compound & symmetry & method & remark & formation energy from the elements [eV atom⁻¹] \\
\hline
monoclinic SbAlPAs & Cm & WC & doubtful: it includes the strain energy of another functional's geometry & -0.07 \\
trigonal SnMg$_2$Te$_3$ & P$\bar{3}$m1 & HSE06 hybrid DFT & - & -0.72 \\
tetragonal Pt$_2$Sc$_3$Mg & P4/mmm & r2SCAN meta-GGA & - & -0.93 \\
cubic MnMgBa$_2$O$_6$ & Fm$\bar{3}$m & DFT (PBEsol) & - & -2.34 \\
tetragonal MoAg$_2$Te$_4$ & I$\bar{4}$2m & r2SCAN+rVV10 & - & -0.04 \\
trigonal Sn$_2$Ti$_3$S$_3$Se$_7$ & P3m1 & MS0 & doubtful: it includes the strain energy of another functional's geometry & -0.88 \\
tetragonal ZrPr$_2$O$_2$ & I4/mmm & MS1 & doubtful: it includes the strain energy of another functional's geometry & -1.97 \\
monoclinic VTaMgO$_6$ & Cm & AM05 & doubtful: it includes the strain energy of another functional's geometry & -2.56 \\